Simulation summary

Q: What does HSE give for TlNbOI4 [C2]?
A: The calculated monolayer bandgap E<sub>g</sub> is 1.20 eV.

Task: estimate the HSE result for B1 MgSe (210) (terminated by half a layer of MgSe over MgSe, from the bulk band edges).
Answer: E<sub>vac</sub> − E<sub>VBM</sub> 5.73 eV

Q: What does r²SCAN give for Mg<sub>3</sub>Ta<sub>2</sub>O<sub>8</sub> (001) [C2/c, No. 15] (terminated by Mg over O)?
A: The energy of occupied surface states above the valence band maximum is 0.42 eV and the directionally averaged tensile surface stress is 2.0 N/m.

Task: estimate the r2SCAN+rVV10 with HSE06 band edges result for the point defect Al<sub>Mg</sub> in SrMg<sub>2</sub>Bi<sub>2</sub> [P-3m1, No. 164] (at the chemical potential limit most favorable to the defect).
Answer: formation energy (charge +1, Fermi level at VBM) -0.15 eV and formation energy (charge 0, Fermi level at VBM) 0.82 eV

Q: What does r2SCAN+rVV10 give for SnBS<sub>3</sub> [P2<sub>1</sub>/c, No. 14]?
A: The single-layer electron affinity is 3.56 eV, the geometric thickness of one layer (without vdW radii) is 2.82 Å, the bulk interlayer spacing is 5.37 Å and the minimum interlayer atom–atom distance is 3.54 Å.

Q: What does r²SCAN give for Sc<sub>6</sub>S<sub>5</sub> (001) [C2/m, No. 12] (terminated by half a layer of S over 3 Sc)?
A: The vacuum work function is 4.31 eV.

Task: estimate the r²SCAN result for Sr<sub>2</sub>GaSbO<sub>6</sub> (100) [Fm-3m, No. 225] (terminated by Sr<sub>2</sub>O<sub>2</sub> over GaSbO<sub>4</sub>, from the bulk band edges).
Answer: E<sub>vac</sub> − E<sub>CBM</sub> 2.38 eV

Q: What does r²SCAN give for Ca<sub>2</sub>(O<sub>2</sub>)F<sub>2</sub> (11-1) [C2/m, No. 12] (terminated by F over O, from the bulk band edges)?
A: The E<sub>vac</sub> − E<sub>VBM</sub> is 5.43 eV.

Task: estimate the r2SCAN with HSE06 band edges result for the point defect Al<sub>Zn</sub> in Cu<sub>2</sub>ZnSiTe<sub>3</sub>S [Cm, No. 8] (at the chemical potential limit most favorable to the defect).
Answer: formation energy with the Fermi level at midgap 1.11 eV

Task: estimate the RPA+ on HSE06's orbitals result for C migration by the interstitial mechanism in SnO2 (rutile, charge +4) (remark: this method missed its lab check).
Answer: migration energy along the [0 0 1] direction 0.99 eV

Q: What does r²SCAN give for the (010) surface of MnAl2Se2S2 [C2] (ending in half a plane of Al over 2 Se, from the bulk band edges)?
A: The E<sub>vac</sub> − E<sub>CBM</sub> is 4.76 eV.

Q: What does HSE give for C<sub>B</sub>–Mg<sub>B</sub> in hexagonal BN (remark: C_B–Mg_B(-2) has rearranged away from the named sites)?
A: The binding energy of the complex (n-type limit, E<sub>F</sub> = E<sub>c</sub>, positive means attraction) is 0.98 eV.

Q: What does r2SCAN+rVV10 give for BaAg<sub>2</sub>VSe<sub>3</sub>S (1-11) [P1, No. 1] (terminated by SeS over BaAg<sub>2</sub>V)?
A: The vacuum work function is 5.07 eV.

Task: estimate the HSE result for the point defect La<sub>Ba</sub> in Ba<sub>4</sub>AgAuO<sub>6</sub> [Cmcm, No. 63] (8g (0.15, 0.93, 0.25)).
Answer: E(+1/-1) - E<sub>VBM</sub> 2.07 eV and E<sub>CBM</sub> - E(+1/-1) 0.99 eV

Task: estimate the r2SCAN+rVV10 result for In<sub>2</sub>GeTe (001) [I-42d, No. 122] (terminated by half a layer of In over GeTe, from the bulk band edges).
Answer: E<sub>vac</sub> − E<sub>CBM</sub> 4.35 eV

Task: estimate the r²SCAN result for MgPdF<sub>6</sub> (0001) [R-3, No. 148] (terminated by half a layer of Mg over 3 F).
Answer: energy of occupied surface states above the valence band maximum 1.25 eV and directionally averaged tensile surface stress -0.9 N/m